First-principles data

compound; system; method; remark; result
c-boron arsenide; C interstitial defect, charge +1, 1 unpaired electron, no free-carrier scattering; r²SCAN + T-matrix and Boltzmann transport; "this method missed its lab check on dopants that give free carriers; leaves out scattering by the defect's spin or reorientation"; "critical defect concentration for a 10% drop in κL at 300 K 6.1e+17 per cm³; critical defect concentration for a 50% drop in κL at 300 K 6.4e+18 per cm³"
amorphous phase of In-Ga-Zn-O with 4:1:1 cation stoichiometry; "H atom (neighbours In at 2.20 Å (which has 6 O); nearest O at 2.30 and 2.39 Å) with the most spin in its sphere at interstitial H (charge 0; as H on metal; nearest metals In at 2.2 Å, In at 2.6 Å, Ga at 2.6 Å, In at 2.7 Å and In at 3.0 Å)"; HSE06 on r²SCAN geometries; "a learned potential made the glass; the structure isn't a minimum in HSE06; this form is never the stable one in HSE06"; "¹H isotropic hyperfine coupling constant 1143 MHz; ¹H hyperfine coupling tensor principal component (smallest in magnitude) 1142 MHz; ¹H hyperfine interaction along the principal axis of second-strongest coupling 1143 MHz; A_max(¹H) (hyperfine principal value of largest magnitude) 1145 MHz"
amorphous Al2O3 with 7.2 × 10¹⁴ F atoms/cm²; "band of the Al-F stretch of F bonded to Al (the lower in wavenumber of 2 such; 2 modes per cell), 1.1 nm² cell"; r²SCAN+rVV10; "not checked against measurements; one small patch, and a learned potential made the glass"; out-of-plane IR intensity per cell 43 km/mol
β-ZrF4(-111) surface; reaction Zr(CO)2* + 4 F* → Zr vacancy + ZrF4(CO)2(g) at a top Zr atom (originally bonded to 6 F), 1.80 nm² cell; ωB97M-V//r²SCAN+rVV10; "not checked against measurements; a state may be metastable"; energy to desorb the etch product 2.37 eV